First-principles data

- intermediate in the aqueous oxidation of the Si-Si bond of Si(SiH3)3-SiH3 (a cluster model of silicon) by peracetic acid with HF, 3 further explicit waters, etchant at 1 mol/L, its parts already together, multistep oxidation; at this point: with the bond whole: B3LYP-D4/C-PCM internuclear distance of the scissile Si–Si bond to the leaving group 2.361 Å
- second transition state in the aqueous oxidation of the Si-Si bond of SiH(OH)2-SiH3 (a cluster model of silicon) by H2O2 with F⁻, 3 further explicit waters, etchant at 1 mol/L, its parts already together, multistep oxidation; at this point: Si-O forms, Si-Si breaks, O-O breaks and 2 H transfers: B3LYP-D4/C-PCM internuclear distance of the scissile Si–Si bond to the leaving group 2.473 Å, imag. freq. (abs. value) 346 cm-1
- the third transition state in the aqueous cleavage of the Si-Si bond of Si(SiH3)2(OH)-SiH3 (a cluster model of silicon) by NH3, 3 further explicit waters, etchant at 1 mol/L, associative path; at this point: H transfer: B3LYP-D4/C-PCM internuclear distance of the scissile Si–Si bond to the leaving group 3.951 Å, imag. freq. (abs. value) 1008 cm-1
- TS1 along the water-only, solution-phase Si-Si bond-cleavage path of Si(SiH3)(OH)2-SiH3, a Si cluster model, 4 further explicit waters, in pure water, direct path with no adduct; at this point: Si-O forms, Si-Si breaks and H transfer: B3LYP-D4/C-PCM internuclear distance of the scissile Si–Si bond to the leaving group 3.134 Å, imag. freq. (abs. value) 80 cm-1, length of the forming Si–O bond 1.707 Å, entering group–reaction centre–leaving group angle 177 deg
- second transition state in the aqueous cleavage of the Si-Si bond of SiF2-Si on an edge of a ten-atom cage cut from silicon and capped with H, as on a (100) face (a cluster model of silicon) by water (helped by NH3), 3 further explicit waters, etchant at 1 mol/L, associative path; at this point: H transfer: B3LYP-D4/C-PCM internuclear distance of the scissile Si–Si bond to the leaving group 2.356 Å, imag. freq. (abs. value) 258 cm-1